DFT results

- C3Si7 (I-4m2): DFT (r2SCAN) lowest Γ-point phonon frequency excluding acoustic modes (imaginary reported as negative) -638.0 cm⁻¹
- Pb3MgSe2Te2 (R3m), with the lattice vectors of Pb3CdSe2Te2: PET-MAD-S 1.6 (machine-learned potential) lowest Γ-point phonon frequency excluding acoustic modes (imaginary reported as negative) 32.93 cm⁻¹
- Rh3Zn2Sb (P-3m1), +2% uniaxial strain along [11-20]: PET-OMat-S (machine-learned potential) lowest Γ-point phonon frequency excluding acoustic modes (imaginary reported as negative) 92.58 cm⁻¹
- NiAu2CuSn2 (Immm), +1.5% uniaxial strain along [001]: DFT (r2SCAN) lowest Γ-point phonon frequency excluding acoustic modes (imaginary reported as negative) 50.48 cm⁻¹
- In4TeSe2S (Cm), biaxially strained by -4.5% in the (100) plane: PET-MAD-S 1.6+D3(BJ) (machine-learned potential) lowest Γ-point phonon frequency excluding acoustic modes (imaginary reported as negative) 35.75 cm⁻¹
- hcp Al (P63/mmc), -1.6% uniaxial strain along [0001]: DFT (r2SCAN) lowest Γ-point phonon frequency excluding acoustic modes (imaginary reported as negative) 172.2 cm⁻¹
- RbNaAuSb (Ama2): r2SCAN+D4 lowest Γ-point phonon frequency excluding acoustic modes (imaginary reported as negative) 34.78 cm⁻¹
- BaFe2C2 (I4/mmm), biaxially strained by -3% in the (001) plane: DFT (r2SCAN) lowest Γ-point phonon frequency excluding acoustic modes (imaginary reported as negative) 92.43 cm⁻¹